Computed values

With r2SCAN+rVV10, we obtain for Na4BaAs2 in R-3m a shear elastic modulus of 20 GPa and a Young's modulus (Y) of 49 GPa.

With r2SCAN+U, we obtain for rhombohedral magnesium nickel manganese oxide (Mg$_{3}$Ni$_{3}$MnO$_{8}$) in #166 a volume magnetization μ$_{0M}$ of 0.00 T and a lowest energy among non-FM spin configurations, referenced to FM of -12 meV per magnetic atom.

With r2SCAN+U, we obtain for orthorhombic barium lanthanum cobalt oxide (Ba$_{2}$La$_{2}$Co$_{4}$O$_{11}$) in #47 a D$_{calc}$ of 6.61 g cm⁻³, a ΔE vs. competing phases of 18 meV per atom and a density of states at the Fermi energy of 0.11 per eV per atom.

With DFT (r2SCAN), we obtain for monoclinic lanthanum indium sulfide (LaIn$_{3}$S$_{6}$) in #11 (gap: HSE06, wavelength: 589, thickness: 500) a computed Kane energy E$_{P}$ of the lowest direct interband transition of 1.84 eV.

Calculations on triclinic lithium tungsten oxide (Li$_{7}$W$_{5}$O$_{16}$) in #1 with r2SCAN+U yield a largest local moment of 0.61 μ_B, a volume magnetization μ$_{0M}$ of 0.00 T and a lowest energy among non-FM spin configurations, referenced to FM of -15 meV per magnetic atom.

Calculations on cubic MnNi$_{6}$Al intermetallic in #225 with DFT (r2SCAN) yield a heat of formation of -0.30 eV atom⁻¹.

With hybrid DFT (HSE06), we obtain for monoclinic calcium titanium oxide (Ca$_{2}$Ti$_{3}$O$_{8}$) in #12 a computed minimum vertical gap between the valence and conduction bands of 4.63 eV.

With r2SCAN+rVV10, we obtain for CdZnSi2As4 in I-4 a computed band gap of 1.35 eV.